a free-standing (100) film of 6 cation layers cut from antipolar orthorhombic (Pbca) Hf0.5Zr0.5O2, indexed on a 10.0 × 5.2 × 5.1 Å cell, Hf and Zr in alternate planes, bare / LDA on r2SCAN+rVV10 geometries (remark: not checked against measurements) / surface energy (mean of both faces): 2.05 J/m^2 / energy with respect to the bulk monoclinic (P21/c) phase: 592.8 meV per cation / energy of the parent bulk crystal relative to the bulk monoclinic (P21/c) phase: 26.8 meV per cation / unsigned vacuum potential jump ΔV_vac between opposite faces: 0.00 eV
free-standing (-101) slab of monoclinic (P21/c) ZrO2 with 8 cation layers, 1×2 surface cell, no adsorbates / LDA on r2SCAN+rVV10 geometries (remark: not checked against measurements) / surface energy (mean of both faces): 1.52 J/m^2 / energy with respect to the bulk monoclinic (P21/c) phase: 419.0 meV per cation / unsigned vacuum potential jump ΔV_vac between opposite faces: 0.00 eV
a free-standing (112) film of 8 cation layers cut from tetragonal (P42/nmc) HfO2, indexed on a 3.6 × 3.6 × 5.2 Å cell, with 3 HCl taken up on each face per 36 Å² cell / r2SCAN+rVV10 (remark: not checked against measurements; it may have no barrier to the lower form; only metastable) / surface energy (mean of both faces, relative to the crystal and free HCl at 0 K): -0.19 J/m^2 / relative energy (references: bulk monoclinic P21/c and free HCl, 0 K): 74.7 meV per cation / adsorption energy per HCl relative to the bare film (negative if favorable): -1.721 eV / E − E_min (E_min: lowest energy found for this film): 99 meV per cation
free-standing (0001) film of 4 cation layers cut from hexagonal (P-3m1) La2O3, 3.9 × 3.9 × 6.1 Å cell setting, +2% equibiaxial strain, adsorbate-free / r2SCAN on r2SCAN+rVV10 geometries (remark: not checked against measurements) / surface energy (mean of both faces, relative to the equally strained crystal): 0.88 J/m^2 / energy relative to the bulk hexagonal (P-3m1) phase without strain: 400 meV per cation / energy of the equally strained crystal that it was cut from relative to the bulk hexagonal (P-3m1) phase without strain: 19.2 meV per cation / unsigned vacuum potential jump ΔV_vac between opposite faces: 0.00 eV
(01-16)-oriented cobalt metal surface (space group P6_3/mmc), off-cut from (0001), not reconstructed / DFT (PBEsol) (remark: not checked against measurements) / surface energy: 2.88 J/m^2 [lab value: Co (Fm-3m): mean surface energy 2.282 J/m² (high temperature, near melting point)]
free-standing α-Al2O3(10-10) thin film (corundum, R-3c, 12 cation layers), hkl in the 4.8 × 4.8 × 13.0 Å cell setting, NH-for-O substitution at 3 per 62 Å² on each face / r2SCAN+rVV10 (remark: not checked against measurements) / surface energy (mean of both faces, relative to the crystal and free NH3 and H2O at 0 K): 3.09 J/m^2 / energy relative to the bulk α (corundum, R-3c) phase and free NH3 and H2O at 0 K: 495.5 meV per cation / E(products) − E(reactants) per O replaced by NH when the bare slab reacts with NH3 and liberates H2O: 0.557 eV
(0001) slab in vacuum with 3 cation layers cleaved from bulk wurtzite GaN (space group P6_3mc), 2×2 cell, with 1 × (N³⁻ added on the positive face and N³⁻ taken off on the negative face) per 35 Å² cell / r2SCAN+rVV10 (remark: not checked against measurements; unsure, as the film's gap is nearly or fully closed in r2SCAN+rVV10) / surface energy (mean of both faces): 3.00 J/m^2 / E − E_bulk(wurtzite, P63mc): 1094.5 meV per cation / electron potential energy in vacuum outside the positive polar surface minus that outside the negative one: -0.69 eV
β-Ga2O3 film (C2/m phase, (-201) orientation, free-standing, 8 cation layers), 12.2 x 3.0 x 5.8 Å reference cell for hkl, uncovered surfaces / one-shot HSE06 on r2SCAN+rVV10 orbitals and geometries (remark: not checked against measurements) / surface energy (mean of both faces): 0.95 J/m^2 / energy relative to the bulk β (C2/m) phase: 166.0 meV per cation
free-standing GeO2 in the rutile structure (P42/mnm, (110) slab, thickness = 4 cation layers), 2 adsorbed H2O per face in a 2×1 cell (36 Å²) / PBEsol on r2SCAN+rVV10 geometries (remark: the same calculation in r2SCAN+rVV10 missed its lab check) / surface energy (mean of both faces, relative to the crystal and free H2O at 0 K): -0.27 J/m^2 / adsorption energy per H2O relative to the bare film (negative if favorable): -1.413 eV
substrate-free ultrathin film of anatase-type TiO2 (parent space group I41/amd, (110) orientation, 12 cation layers), each surface carrying 1 added H2O per 25 Å² / HSE06 on r2SCAN+rVV10 geometries (remark: the same calculation in r2SCAN+rVV10 missed its lab check) / surface energy (mean of both faces, relative to the crystal and free H2O at 0 K): 0.33 J/m^2 / adsorption energy per H2O relative to the bare film (negative if favorable): -1.426 eV
(111)-oriented iridium surface (space group Fm-3m) / RPBE//rev-vdW-DF2 (remark: not checked against measurements) / surface energy: 2.02 J/m^2
8-cation-layer free-standing (100) slab of NaCl-type MgO (Fm-3m), +2% equibiaxial strain, adsorbate-free / LDA on r2SCAN+rVV10 geometries (remark: not checked against measurements) / surface energy (mean of both faces, relative to the equally strained crystal): 1.29 J/m^2 / energy relative to the bulk rock salt (Fm-3m) phase without strain: 208 meV per cation / energy of the equally strained crystal that it was cut from relative to the bulk rock salt (Fm-3m) phase without strain: 24.4 meV per cation / unsigned vacuum potential jump ΔV_vac between opposite faces: 0.00 eV
(11-20) slab in vacuum with 12 cation layers cleaved from bulk wurtzite AlN (space group P6_3mc), before adsorption / one-shot HSE06 on r2SCAN+rVV10 orbitals and geometries (remark: not checked against measurements) / surface energy (mean of both faces): 2.45 J/m^2 / E − E_bulk(wurtzite, P63mc): 340.5 meV per cation
(100)-oriented intermetallic PdAl surface (space group P2_13), outer planes as cut: AlPd/AlPd/Al/Pd at depths of 0.0/1.5/2.4/2.5 Å / r2SCAN+rVV10//rev-vdW-DF2 (remark: not checked against measurements) / surface energy: 2.35 J/m^2
(101)-oriented platinum monosilicide surface (space group Pnma), outer planes as cut: Si/Si/Si/Si at depths of 0.0/0.7/1.5/2.2 Å, axes: 5.7 × 3.6 × 6.0 Å / optB88-vdW//rev-vdW-DF2 (remark: not checked against measurements) / surface energy (at mid-range chemical potentials): 2.02 J/m^2
Ni2Si (space group Pnma), (101) surface, outer planes as cut: Ni/Ni/Si/Ni at depths of 0.0/0.1/0.3/0.6 Å, axes: 5.0 × 3.7 × 7.0 Å / rev-vdW-DF2 (remark: not checked against measurements) / surface energy (at mid-range chemical potentials): 2.71 J/m^2 / surface energy (Si-poor limit): 2.60 J/m^2 / surface energy (Si-rich limit): 2.82 J/m^2
Al3Ta (space group I4/mmm), (001) surface, outer planes as cut: Al2/AlTa/Al2/AlTa at depths of 0.0/2.1/4.3/6.4 Å, axes: 3.8 × 3.8 × 8.6 Å / RPBE//rev-vdW-DF2 (remark: not checked against measurements) / surface energy (at mid-range chemical potentials): 1.57 J/m^2
a free-standing (10-10) film of 6 cation layers cut from wurtzite (P63mc) ZnO, 2×1 cell, with 2 × (O replaced by 2 F) on each face per 34 Å² cell / r2SCAN on r2SCAN+rVV10 geometries (remark: not checked against measurements) / surface energy (mean of both faces, relative to the crystal and free HF and H2O at 0 K): -0.31 J/m^2 / energy relative to the bulk wurtzite (P63mc) phase and free HF and H2O at 0 K: -53.5 meV per cation / surface reaction energy for HF on the bare film, per O swapped for 2 F with H2O eliminated (negative if downhill): -1.493 eV / unsigned vacuum potential jump ΔV_vac between opposite faces: 0.00 eV
Al3Ti (space group I4/mmm), (001) surface, outer planes as cut: Al2/AlTi/Al2/AlTi at depths of 0.0/2.2/4.3/6.5 Å, axes: 3.8 × 3.8 × 8.6 Å / r2SCAN+rVV10//rev-vdW-DF2 (remark: not checked against measurements) / surface energy (at mid-range chemical potentials): 1.65 J/m^2
CoSi2, (132) surface, fluorite structure, unreconstructed, terrace ending in a whole Si-Co-Si layer, vicinal to (111), second lowest-energy edge termination in PBEsol at midway chemical potentials, whose least coordinated atom is Si with 5 neighbours, stoichiometric / r2SCAN+rVV10 on rescaled PBEsol geometries (remark: not checked against measurements) / surface energy: 2.38 J/m^2
Ru (space group P63/mmc), (6-1-50) surface, unreconstructed, terrace ending in a close pair of planes, vicinal to (10-10), second lowest-energy edge termination in PBEsol, whose least coordinated atom is Ru with 5 neighbours / DFT (PBEsol) (remark: not checked against measurements) / surface energy: 3.65 J/m^2
(001)-oriented hafnium monosilicide surface (space group Pnma), outer planes as cut: Si/Hf/Hf/Si at depths of 0.0/0.1/1.4/1.5 Å, axes: 6.9 × 3.8 × 5.2 Å / optB88-vdW//rev-vdW-DF2 (remark: not checked against measurements) / surface energy: 2.42 J/m^2